First-principles data

At the HSE level, substitutional N on the O site neighboring substitutional Sr on the Zr site in monoclinic O₂Zr (charge +2, spin 1/2, on the O site with 3 Zr at a mean 2.09 Å, about C1 symmetry, nucleus: Zr with 7 O at 2.01 to 2.32 Å and 1 N at 2.63 Å, 2.63 Å from the atom with the most spin) shows a C_Q(⁹¹Zr) of 54.4 MHz, an electric field gradient asymmetry parameter of 0.42, a Voronoi spin population of the atom of -0.001 electrons, a net s-electron spin within the atom's projector augmented-wave sphere of 0.001 electrons and a N_d↑ − N_d↓ in the atom's PAW sphere of -0.002 electrons.
According to HSE, Si on Hf's site next to Sr on Hf's site in HfZrO4 [Pc] (polar orthorhombic phase, Hf and Zr in alternate (001) planes, charge -1, spin 1/2, about C1 symmetry, nucleus: Zr with 7 O at 2.06 to 2.34 Å, 2.15 Å from the atom with the most spin) (remark: this charge is never the stable one) has a C_Q(⁹¹Zr) of 34.0 MHz, an electric field gradient asymmetry parameter of 0.57, a Voronoi spin population of the atom of 0.003 electrons and a p contribution to the site's PAW-sphere spin magnetisation of 0.001 electrons.